Simulation summary

trigonal HfSSe in P3m1, #156, +3% biaxial strain parallel to (0001) / PBE+D3(BJ) (remark: without LO-TO splitting) / top optical phonon 286 cm⁻¹
TiBiRu2O6 in R3 / PBEsol / energy of formation -1.5 eV per atom